{"formula": "m-HfO2", "case": "Zr_{Hf}–W_{Hf}, charge +1, spin 1/2, about C1 symmetry, nucleus: Hf with 7 O at 2.04 to 2.23 Å, 3.42 Å from the atom with the most spin", "xc": "PBEsol on HSE06 geometries", "remark": "hardly checked against measurements for such a metal; the isotropic part lacks core polarization", "isotropic ¹⁷⁷Hf hyperfine coupling a [MHz]": 30.6, "axial ¹⁷⁷Hf hyperfine coupling b (A∥ = a + 2b) [MHz]": 1.14}
{"formula": "hafnon (HfSiO4)", "case": "vanadium substituting for Hf, charge -2, spin 3/2, about C2v symmetry, nucleus: Hf with 8 O at 2.06 to 2.31 Å, 3.44 Å from the atom with the most spin, mean of 2 alike", "xc": "HSE06 hybrid DFT", "remark": "hardly checked against measurements for such a metal; the isotropic part lacks core polarization", "isotropic ¹⁷⁷Hf hyperfine coupling a [MHz]": 1.94, "axial ¹⁷⁷Hf hyperfine coupling b (A∥ = a + 2b) [MHz]": 0.10}
{"formula": "ZrHfO4", "sg": "Pc", "case": "H_{i}–Ga_{Hf}, polar orthorhombic phase, Hf and Zr in alternate (001) planes, charge -1, spin 1/2, about C1 symmetry, nucleus: Hf with 7 O at 2.05 to 2.25 Å, 3.39 Å from the atom with the most spin", "xc": "HSE06 hybrid DFT", "remark": "this charge is never the stable one; the isotropic part lacks core polarization", "isotropic ¹⁷⁷Hf hyperfine coupling a [MHz]": 2.87, "axial ¹⁷⁷Hf hyperfine coupling b (A∥ = a + 2b) [MHz]": 0.41}
{"formula": "2H-AlN", "case": "Va_{Al}–Hf_{Al}, charge +1, spin 3/2, about Cs symmetry, nucleus: Hf with 4 N at 1.96 to 2.07 Å, part of the defect, 4.47 Å from the atom with the most spin", "xc": "DD-PBE0 on HSE06 geometries", "remark": "the ground state is unsure; the isotropic part lacks core polarization", "isotropic ¹⁷⁷Hf hyperfine coupling a [MHz]": -2.56, "axial ¹⁷⁷Hf hyperfine coupling b (A∥ = a + 2b) [MHz]": 0.31}
{"formula": "alpha-quartz SiO2", "case": "Li_{i}–Hf_{Si}, charge 0, spin 1/2, about C2 symmetry, nucleus: Hf with 4 O at 1.94 to 2.05 Å, part of the defect and with the most spin", "xc": "DD-PBE0 on HSE06 geometries", "remark": "hardly checked against measurements for such a metal; this charge is never the stable one; the orbital term is left out, and may be large; the isotropic part lacks core polarization", "isotropic ¹⁷⁷Hf hyperfine coupling a [MHz]": 684, "axial ¹⁷⁷Hf hyperfine coupling b (A∥ = a + 2b) [MHz]": 9.39}